1. Pd3Sn7Sb2 [P-3m1]: r2SCAN volume 24.5 Å³ per atom